Computed values

HSE06 (partly with r2SCAN force constants) + T-matrix and Boltzmann transport run on β-SiC, Ge substitutional on Si (Ge_Si), charge q = 0, n_def = 1×10²⁰ cm⁻³ (remark: the same calculation in r2SCAN missed its lab check; may not be converged in the phonon mesh) finished: lattice thermal conductivity κL at 300 K in the mass-only approximation for defect scattering = 278 W/mK, phonon thermal conductivity at 300 K with defect-induced force-constant changes but no mass difference = 512 W/mK